r2SCAN+rVV10 predicts that monoclinic Co(BC4N4)2·2H2O (C2) has a number of electrons in occupied 3d states per Co atom of 7.2, a centre of gravity of the occupied Co 3d states with respect to the top of the valence band of -1.94 eV, a number of electrons in occupied 2p states per B atom of 2.3, a centre of gravity of the occupied B 2p states with respect to the top of the valence band of -7.56 eV, a number of electrons in occupied 2p states per C atom of 2.3 and a centre of gravity of the occupied C 2p states with respect to the top of the valence band of -4.49 eV. r2SCAN+rVV10 gives C13H13ClO5 (C2) a number of electrons in occupied 2p states per C atom of 2.6, a centre of gravity of the occupied C 2p states with respect to the top of the valence band of -5.35 eV, a number of electrons in occupied 1s states per H atom of 0.6, a centre of gravity of the occupied H 1s states with respect to the top of the valence band of -5.72 eV, a number of electrons in occupied 2p states per O atom of 4.5 and a centre of gravity of the occupied O 2p states with respect to the top of the valence band of -4.57 eV. r2SCAN gives hexagonal Laves phase YOs2 a number of electrons in occupied 4d states per Y atom of 2.2, a band center ε_4d − EF of occupied Y states of -2.68 eV, a number of electrons in occupied 5d states per Os atom of 6.9 and a band center ε_5d − EF of occupied Os states of -3.00 eV. r2SCAN+U gives orthorhombic CrPO4 (Pnma) a number of electrons in occupied 3d states per Cr atom of 4.0, a centre of gravity of the occupied Cr 3d states with respect to the top of the valence band of -2.39 eV, a number of electrons in occupied 3p states per P atom of 1.0, a centre of gravity of the occupied P 3p states with respect to the top of the valence band of -5.92 eV, a number of electrons in occupied 2p states per O atom of 5.0 and a centre of gravity of the occupied O 2p states with respect to the top of the valence band of -3.71 eV.